formula & symmetry & case & functional & remark & theoretical bandgap [eV] & observed \\
\hline
C₁₀H₆F₆N₂O₂ & P-1, #2 & - & revM11 & - & 9.3 & - \\
β-Si3N4 & P63/m & -0.8% uniaxial strain along [0001] & HSE06@PBE & - & 6.0 & unstrained Si3N4 (amorphous): band gap 5.0 eV (approximate value) \\
SbBN₂ & P2₁/m, #11 & - & SOGGA & - & 0.0 & - \\
Ag₂PF₈ & C2/m, #12 & - & HSE06+D3(BJ) & - & 0.0 & - \\
Ni₇PdGe₄ & P-3m1, #164 & - & PBEsol & - & 0.0 & - \\
WHfN₂ & P-6, #174 & ε_biax = +1.6% in the (10-10) plane, all other strains zero & LDA & - & 0.0 & - \\
Ga₂InTeSe₂ & P3m1, #156 & - & M06-HF & - & 5.5 & - \\
Sn₂SSe & P-4m2, #115 & - & PBEsol & - & 0.0 & - \\
SrZrO3 & Cmcm & - & MGGAC & - & 4.3 & - \\
PdZrGe₂ & P4/nmm, #129 & using the ZrCoGe₂ cell parameters & LDA & - & 0.0 & - \\
Rb₂GeBr₄ & I4/mmm, #139 & - & MS0 & - & 1.3 & - \\
NiMnCoFe₃ & P4mm, #99 & (001)-plane biaxial strain: -0.8% & PBEsol+DMFT & - & 0.0 & - \\
Pt₂HfS₂Se₄ & P3m1, #156 & (0001)-plane biaxial strain: -2.4% & rev-vdW-DF2 & - & 0.2 & - \\
Ho2CN2O2 & P-3m1 & at 10 GPa & TASK & - & 1.6 & - \\
AgCuY₂O₄ & P-6m2, #187 & - & evGW0@r2SCAN & - & 3.6 & - \\
C₆H₈As₂ & P2₁/c, #14 & at 4 GPa & HSE06+D3(BJ) & - & 1.5 & - \\
Hf₂WVC₄ & R-3m, #166 & - & r2SCAN & - & 0.0 & - \\
orthorhombic perovskite barium titanate & - & shear strain of +4.5% between the [010] and [100] directions & DD-RSH-CAM & - & 5.0 & unstrained BaTiO3 (tetragonal perovskite): band gap 3.2 eV (approximate value) \\
Ga₆YAs₇ & R3m, #160 & - & HSE06 & - & 1.2 & - \\
Re₂Ba₆N₆O & R-3, #148 & ε_biax = +1.6% in the (0001) plane, all other strains zero & PBEsol & - & 0.0 & - \\
Li2BaSiO4 & I-42m & -1% biaxial strain in the (100) plane & evGW@r2SCAN & - & 7.9 & - \\
Zn₅Hg₃S₅Se₃ & P3m1, #156 & - & PBEsol & - & 0.0 & - \\
TlLi₂AsS₄ & I-42m, #121 & (100)-plane biaxial strain: +0.5% & DD-r2SCANH & - & 2.7 & - \\
rock-salt cobalt(II) oxide & Fm-3m, #225 & (110)-plane biaxial strain: +1.6% & LAK & not the ground state & 0.0 & - \\